Calculated properties

- Co3AgAl4 (space group P3m1), on the lattice of Co3CuAl4: v2-sregTM theoretical band gap 0.00 eV
- Rh5CoAl6 (space group Cmmm): SevenNet-l3i5 (machine-learned potential) shear modulus (Hill average) 56.43 GPa, Young's modulus (Hill average) 154.8 GPa, Poisson's ratio (Hill average) 0.371, longitudinal speed of sound in a polycrystal 6.003 km/s, transverse speed of sound in a polycrystal 2.716 km/s, elastic Debye temperature 384.8 K
- Lu2VNiO6 (space group R-3), on the lattice of La2VNiO6: HSE06 net magnetic moment 0.30 μB per atom
- O (oxygen) (space group P41212), pressurized to 2 GPa: PBEsol+D3 volume 13.6 Å³ per atom
- Cr2PdB2 (space group Immm): r2SCAN (remark: not the ground state; doubtful) formation energy -0.01 eV per atom
- PbSe (space group I-43m): evGW0@r2SCAN onset of strong absorption (10 per μm) 3.491 eV, reflectance at 589 nm 13.37 %, refractive index at 589 nm 2.153, extinction coefficient at 589 nm 0.000, refractive index at 193 nm 1.547, extinction coefficient at 193 nm 2.478 [experiment: PbSe (NaCl-type, Fm-3m): refractive index = 4.54 (at 6000 nm)]
- ordered InP0.5As0.5 (space group R-3m): r2SCAN+D3(BJ) mean electron effective mass 0.05 electron masses
- Rh6SbTa (space group P4/mmm), uniaxial strain ε = -1.2% along [110]: r2SCAN lattice constant a 3.873 Å, lattice constant c 7.846 Å, density 12.99 g/cm³, mean distance to the nearest neighbour 2.711 Å, shortest distance from Rh to its first shell of neighbours 2.708 Å, longest distance from Rh to its first shell of neighbours 2.805 Å